Calculated properties

the gas-phase oxidative addition Pt(CH3)2(cod) + N2H4 → Pt(CH3)2(NH2)2(cod) (cod: 1,5-cyclooctadiene) was studied in ωB97X-D3(BJ), where its Pt Hirshfeld charge (first reactant) equals 0.36 e, its nitrogen-nitrogen internuclear separation in the reacting bond of the second reactant equals 1.42 Å, its Mayer bond order of the reactive nitrogen–nitrogen bond in reactant 2 equals 1.08 and its q(N) (Hirshfeld, reacting atom of reactant 2) equals -0.23 e.